Calculated properties

PBE0-D3(BJ)//ωB97X-D3(BJ) run on the reactant complex of the gas-phase insertion Al(CH3)2Cl + SiH2 → Al(SiH2Cl)(CH3)2, singlet (remark: not checked against measurements) finished: enthalpy minus the summed enthalpies of the isolated reactants, all at 298 K = -143.8 kJ/mol